Computed values

| crystal | symmetry | method | remark | energy relative to the composition-weighted average of Cs5ClI4 and K5ClI4 in their Immm forms [meV/atom] |
|---|---|---|---|---|
| ordered Cs0.8K0.2Cl0.2I0.8 | Immm, #71 | revTPSS | doubtful: it includes the strain energy of another functional's geometry | 5.655 |
| ordered Cs0.4K0.6Cl0.2I0.8 | Immm, #71 | revTPSS | doubtful: it includes the strain energy of another functional's geometry | 12.09 |